Within PBEsol, NbRh3B (Pm-3m) is found to have a calculated band gap of 0.00 eV.
Within vdW-DF3-opt2, Ba$_{2}$BO$_{3}$Br (P321, no. 150) is found to have a calculated smallest direct gap of 2.591 eV.